First-principles data

Task: estimate the GFN1-xTB (tight binding) result for GeSi6C7 (R3m) (uniaxial strain ∥ [11-20]: +1%, transverse dimensions constant).
Answer: hole eff. mass (directional harmonic avg.) 0.920 m0

Task: estimate the optB86b-vdW result for an ultrathin sheet of CrOBr (in-plane strain: -1.5%, biaxial).
Answer: hole eff. mass (directional harmonic avg.) 0.587 m0 and highest spin moment of any atom 2.818 μ_B

Task: estimate the PBEsol result for InGaO3 (R3c) ((0001) plane strained biaxially by +3%).
Answer: hole eff. mass (directional harmonic avg.) 1.687 m0, energy relative to the unstrained structure 22.45 meV atom⁻¹ and average in-plane normal stress (+ tensile, − compressive) 10.76 GPa

Q: What does PBE give for CaCd2ZnO4 (P3m1)?
A: The hole eff. mass (directional harmonic avg.) is 1.023 m0.

Q: What does LDA give for Ge2CO6 (C222) (fixed Si2CO6 cell) (remark: doubtful)?
A: The hole eff. mass (directional harmonic avg.) is 2.151 m0.

Task: estimate the PW91 result for Cu2InAlO4 (P-3m1) (remark: doubtful).
Answer: hole eff. mass (directional harmonic avg.) 3.462 m0

Q: What does PBE give for RbOH (Cmcm) (+2% biaxial strain in the (001) plane, other dimensions held) (remark: doubtful)?
A: The hole eff. mass (directional harmonic avg.) is 2.179 m0.

Q: What does PBE give for Cd2Zn6S5Se3 (P3m1)?
A: The hole eff. mass (directional harmonic avg.) is 0.397 m0.

Q: What does PBE give for Cd5ZnS6 (C2/m) (remark: doubtful)?
A: The hole eff. mass (directional harmonic avg.) is 0.673 m0.

Q: What does LDA give for Mg2SnSiN4 (I-4)?
A: The hole eff. mass (directional harmonic avg.) is 1.066 m0, the Voigt–Reuss–Hill shear modulus is 79.80 GPa, the Hill Young's modulus E_H is 205.5 GPa, the single-crystal elastic constant C11 is 236.9 GPa and the single-crystal elastic constant C12 is 111.9 GPa.

Task: estimate the revPBE result for a sheet of PbSe (-1% uniaxial strain in its plane, at right angles to a shortest lattice vector).
Answer: hole eff. mass (directional harmonic avg.) 0.121 m0

Task: estimate the PBEsol result for CdMnTe2 (Cm) ([100] axis strained uniaxially by +1.5%) (remark: doubtful).
Answer: hole eff. mass (directional harmonic avg.) 0.352 m0

Q: What does rev-vdW-DF2 give for AlB2N3 (Fmm2) (remark: doubtful)?
A: The hole eff. mass (directional harmonic avg.) is 1.012 m0.

Q: What does PBEsol give for NaBiS2 (R-3m) ((0001) plane strained biaxially by +1.6%)?
A: The hole eff. mass (directional harmonic avg.) is 0.781 m0, the energy relative to the unstrained structure is 3.337 meV atom⁻¹ and the average in-plane normal stress (+ tensile, − compressive) is 1.478 GPa.

Q: What does LDA give for Li4AgCl5 (R-3m) ([11-20] axis strained uniaxially by -1%) (remark: doubtful)?
A: The hole eff. mass (directional harmonic avg.) is 2.250 m0.

Task: estimate the PBE+D3(BJ) result for In2SeS (P-6m2).
Answer: hole eff. mass (directional harmonic avg.) 0.157 m0

Task: estimate the PBEsol result for Cd3ZnS3Se (Ima2).
Answer: hole eff. mass (directional harmonic avg.) 0.278 m0 and energy relative to the ordered R3m structure 0.946 meV atom⁻¹

Q: What does vdW-DF-C09 give for α-B2O3 (P3121) (remark: doubtful)?
A: The hole eff. mass (directional harmonic avg.) is 4.187 m0.

Task: estimate the LDA result for SnGeSeTe (R3m) (under biaxial strain of +1% in the (11-20) plane, other dimensions fixed) (remark: doubtful).
Answer: hole eff. mass (directional harmonic avg.) 0.170 m0

Q: What does PBEsol give for ordered Sn0.5Si0.5O2 (C2) ([010] axis strained uniaxially by -0.75%) (remark: doubtful)?
A: The hole eff. mass (directional harmonic avg.) is 6.364 m0.

Task: estimate the RPBE+D3+SOC result for AgAlO2 (R3m) (pressure: 4.5 GPa).
Answer: hole eff. mass (directional harmonic avg.) 1.624 m0

Q: What does PBEsol+D3(BJ) give for CuSbF2Br2 (Pmn2_1)?
A: The hole eff. mass (directional harmonic avg.) is 2.022 m0.

Task: estimate the PBEsol result for gamma-Li2BeSiO4 ((001) plane strained biaxially by -1%).
Answer: hole eff. mass (directional harmonic avg.) 2.101 m0, energy relative to the unstrained structure 1.109 meV atom⁻¹ and average in-plane normal stress (+ tensile, − compressive) -1.620 GPa

Task: estimate the PBEsol result for In2AlPAs2 (Cm) (pressure: 4 GPa).
Answer: hole eff. mass (directional harmonic avg.) 0.132 m0

Task: estimate the PW91 result for NaMnO2 (P-1) (remark: doubtful).
Answer: hole eff. mass (directional harmonic avg.) 2.486 m0

Task: estimate the PBEsol+D3 result for K2CaC2O6 (R-3m) (+3% uniaxial strain along [1-100]) (remark: doubtful).
Answer: hole eff. mass (directional harmonic avg.) 2.198 m0

Q: What does PBE give for Ba2ZnS3 (Pnma) ((001) plane strained biaxially by -0.5%)?
A: The hole eff. mass (directional harmonic avg.) is 0.722 m0, the energy relative to the unstrained structure is 0.388 meV atom⁻¹ and the average in-plane normal stress (+ tensile, − compressive) is -0.390 GPa.

Task: estimate the LDA result for GaBP2 (R3m).
Answer: hole eff. mass (directional harmonic avg.) 0.256 m0

Q: What does LDA give for Na2Pb2Cl3I3 (P-4m2) (at 2 GPa)?
A: The hole eff. mass (directional harmonic avg.) is 0.422 m0.

Q: What does rev-vdW-DF2 give for anatase HfO2?
A: The hole eff. mass (directional harmonic avg.) is 1.764 m0.

Q: What does r2SCAN give for trigonal K3NaSe2O8 (uniaxial strain ∥ [1-100]: +3%, transverse dimensions constant) (remark: doubtful)?
A: The hole eff. mass (directional harmonic avg.) is 4.933 m0.

Q: What does PBE give for ScIn2AlO6 (R3) ([0001] axis strained uniaxially by -1%) (remark: doubtful)?
A: The hole eff. mass (directional harmonic avg.) is 2.859 m0.